{"formula": "MnAl5 intermetallic", "sg": "P2_1/m", "xc": "AM05", "DOS near EF (about ±0.4 eV) [states/eV per atom]": 0.595}
{"formula": "ordered Sn0.5Ge0.5", "sg": "Cm", "case": "neutral Ge vacancy (V_Ge) (next to 1 Ge and 3 Sn), 36-atom simulation cell", "xc": "SG4", "DOS near EF (about ±0.4 eV) [states/eV per atom]": 0.245}
{"formula": "A15 Mo3Pt", "sg": "Pm-3n", "case": "Ga substituting for Mo, 1 in 24", "xc": "optB86b-vdW", "DOS near EF (about ±0.4 eV) [states/eV per atom]": 0.979}
{"formula": "Co5Pd4Ni", "sg": "P3m1", "xc": "LDA (VWN)", "DOS near EF (about ±0.4 eV) [states/eV per atom]": 1.130, "spin polarisation of the electronic states near the Fermi level [%]": -63.95, "maximum local spin moment [Bohr magnetons]": 1.962}
{"formula": "RhPd2In4", "sg": "I4/mmm", "xc": "MS1", "DOS near EF (about ±0.4 eV) [states/eV per atom]": 0.464}
{"formula": "TiWRu3Co3 intermetallic", "sg": "P4mm", "xc": "DFT-r2SCAN", "DOS near EF (about ±0.4 eV) [states/eV per atom]": 1.043}
{"formula": "Au6Si", "sg": "P4/mmm", "case": "Pt substituting for Au (site 2 of 3), 1 in 24", "xc": "r²SCAN+SOC", "DOS near EF (about ±0.4 eV) [states/eV per atom]": 0.337}
{"formula": "Sc3RhAu2", "sg": "P4/mmm", "case": "neutral Sc vacancy (next to 4 Au, 4 Rh and 6 Sc), 24-atom cell", "xc": "DFT-PBEsol", "DOS near EF (about ±0.4 eV) [states/eV per atom]": 0.761}